InGaTe5 [I-4], temperature: 600, bands: hse06, carriers: electrons, doping: 19 | strained cells' stresses (r2SCAN+rVV10) | longitudinal elastic stiffness given to AMSET: 47 GPa
NaMg2AlSe4 [Pmn21] | r2SCAN | maximum thickness-mode coupling k_t² for longitudinal bulk acoustic waves: 4.9 % | maximum longitudinal piezoelectric strain coefficient: 13.4 pC/N | maximum longitudinal piezoelectric stress coefficient: 0.44 C/m2 | max. clamped-film piezoelectric constant e31,f: 0.47 C/m2 | highest longitudinal piezoelectric g constant: 191.3 mV m/N | highest thin-film figure of merit for energy harvesting (e31,f²/ε): 3.4 GPa
CaRhIr [Imma], spin-orbit: if heavy | the bands' velocities (r2SCAN, with PBEsol's spin-orbit correction) | Drude plasma frequency from r2SCAN, SOC-corrected where applicable: 3.81 eV
Mg3PN [R-3] | HSE06+D3 | theoretical VBM–CBM gap: 1.81 eV
KYMg4Se4S2 [P-3m1], temperature: 300 | r2SCAN | lattice contribution to the c-axis thermal conductivity at 300 K from Boltzmann transport theory at the r2SCAN level: 2.31 W m-1 K-1
Mg4RhAu6Ga6 [Im-3m] | r2SCAN | theoretical VBM–CBM gap: 0.00 eV
BeAl2Se4 [Fd-3m] | r2SCAN | net spin moment: 0.00 μ_B/atom
CuBe2AlTe4 [I-4], (110) surface | r2SCAN+rVV10 | surface formation energy: 0.63 J/m2
hexagonal WSi2 | r2SCAN | max. principal κL (300 K, BTE, r2SCAN): 17.89 W m-1 K-1 | lattice thermal conductivity enhancement on isotopic purification at 300 K (r2SCAN): 1.7 %
MgHfZrN3 [C2/m] | r2SCAN | shear modulus G: 161 GPa | elastic modulus: 391 GPa
HgSO4 [Cmcm] | r2SCAN | theoretical Kane energy EP of the lowest direct interband transition: 0.00 eV
Mg3B4 [R-3m], spin-orbit: if heavy | r2SCAN | ω_log (r2SCAN, with any SOC correction): 58.3 meV | clean-limit London penetration depth (r2SCAN, with any spin-orbit correction): 51 nm | coherence length ξ of the defect-free superconductor from r2SCAN, with any correction for spin-orbit interaction: 155 nm | relative spread of the superconducting gap over the Fermi surface (r2SCAN, with any SOC correction): 319 % | λep⟨(ħω)²⟩ in r²SCAN, including any correction for spin–orbit coupling: 2181 meV²